Compound & Symmetry & Theory & ω$_{p}$ [eV] & rms Fermi velocity ⟨v_F²⟩^(1/2) [×10⁵ m/s] & Interconnect figure of merit ρλ [×10⁻¹⁶ Ω m²] & Minimum plasma frequency [eV] & Largest principal plasma frequency [eV] & ρ$_{0λ}$ along the best axis [×10⁻¹⁶ Ω m²] \\
\hline
La6Mg5Zn & Cmmm & r2SCAN & 2.80 & 2.95 & 20.6 & 2.56 & 3.18 & 18.3 \\
monoclinic Ba$_{6}$Te$_{3}$SI$_{2}$ & C2/m & r²SCAN+rVV10 & 2.94 & 6.19 & 36.2 & 2.73 & 3.06 & 33.6 \\
orthorhombic MgLaSb$_{3}$ & Pbcm & r²SCAN+rVV10 & 3.83 & 7.41 & 28.9 & 0.72 & 5.11 & 15.0 \\
rhombohedral FeLa & R$\bar{3}$m & r²SCAN+rVV10 & 2.13 & 2.22 & 26.3 & 1.65 & 2.33 & 22.5 \\